| Formula | Symmetry | System | Method | Remark | Specific surface energy [J m⁻²] |
|---|---|---|---|---|---|
| geikielite (MgTiO₃) | R3̄, #148 | (0001) surface, 18.5 Å thick film | DFT-PBE | doubtful: it includes the strain energy of another functional's geometry | 1.11 |
| tetragonal Cd₃SeTe₂ | I4̄m2, #119 | (1 0 0) surface, 6.8 Å thick film | AM05 | doubtful: it includes the strain energy of another functional's geometry | 0.30 |
| zinc-blende GaBi | - | (1 1 0) surface, 11.2 Å thick film | PET-MAD-S 1.6 (machine-learned potential) | - | 0.42 |
| orthorhombic Cu-Sn compound CuSn₄ | Ccce, #68 | (1 1 0) surface, 11.1 Å thick film | DFT-PBE | doubtful: it includes the strain energy of another functional's geometry | 0.40 |
| TaW2N3 | P-62m | (10-10) surface, 4.3 Å film | PET-OMat-S (machine-learned potential) | - | 1.98 |
| monoclinic HfGeO₄ | P2/c, #13 | (0 0 1) surface, 7.4 Å thick film | WC | doubtful: it includes the strain energy of another functional's geometry | 1.26 |
| monoclinic Ti₂BC | P2₁/m, #11 | (1 0 0) surface, 8.7 Å thick film | DFT-PBE | doubtful: it includes the strain energy of another functional's geometry | 1.60 |
| SiC2 | P-3m1 | (11-20) surface, 5.8 Å film | PET-MAD-S 1.6 (machine-learned potential) | - | 1.29 |
| orthorhombic GeSi₄C | Imm2, #44 | (0 1 0) surface, 7.3 Å thick film | revPBE | doubtful: it includes the strain energy of another functional's geometry | 1.20 |
| trigonal MgCdZnO₃ (magnesium cadmium zinc oxide) | P3m1, #156 | (112̄0) surface, 8.4 Å thick film | vdW-DF-C09 | doubtful: it includes the strain energy of another functional's geometry | 1.25 |
| rhombohedral Zr₃Te₂S | R32, #155 | (101̄0) surface, 5.5 Å thick film | SevenNet-l3i5 (machine-learned potential) | - | 0.65 |
| tetragonal KNi₂Se₂ (potassium nickel selenide) | I4/mmm, #139 | (1 0 0) surface, 5.8 Å thick film | DFT-PBEsol | - | 0.52 |